* α-quartz GeO2 (P3121), F on O's site, net spin 1 μB at charge 0 and 0 μB at charge -1, in a metastable form at charge 0: HISS (remark: one charge is never the lowest (negative U); it has rearranged away from the named sites) mass-weighted structural difference ΔQ = (Σ mi ΔR_i²)^½ between charge states 0 and -1 10.95 amu^½ Å, largest shift in atomic position between the relaxed 0 and -1 charge states 0.96 Å